We ran HSE06 on the (100) surface plane of Ba2Sc2Sb2P (I4/mmm, No. 139) (thickness t = 12.3 Å) and found that its calculated band gap is 0.00 eV.

When the (100) surface plane of CuAsSe (Pnma, No. 62) (thickness t = 11.6 Å) is calculated with HSE06 (remark: doubtful), the calculated band gap is 0.30 eV.

When the (110) surface plane of Ti2TaIr (P4/mmm, No. 123) (thickness t = 8.7 Å) is calculated with WC, the calculated band gap is 0.00 eV.

When the (110) surface plane of NbPd3Zn2 (P4/mmm, No. 123) (thickness t = 4.0 Å) is calculated with HSEsol, the calculated band gap is 0.00 eV.

When a 2D form of MoReSe4 (Pmmn, No. 59) (2 layers thick) is calculated with HISS, the calculated band gap is 0.00 eV.

When the (100) surface plane of Tl5Br4I (C2/m, No. 12) (thickness t = 13.5 Å) is calculated with AM05, the calculated band gap is 2.49 eV.

We ran WC on ZrTiPd2 (P4/mmm, No. 123) and found that its calculated band gap is 0.00 eV.

When a sheet of Nb2Te (P4/nmm) (2 layers) is calculated with HSE06+D3(BJ), the calculated band gap is 0.00 eV.